- α-Al2O3 [R-3c], interstitial Al, charge -2, spin 1/2, about C3 symmetry, nucleus: Al with 3 O at 1.80 Å and 1 Al at 2.25 Å, part of the defect, 2.42 Å from the atom with the most spin: HSE06 (remark: the state is in doubt; the isotropic part lacks core polarization) smallest-magnitude principal value of the ²⁷Al hyperfine tensor 375 MHz, ²⁷Al principal hyperfine constant A$_{ii}$ (middle in magnitude) 375 MHz, ²⁷Al principal hyperfine constant A$_{ii}$ (largest in magnitude) 506 MHz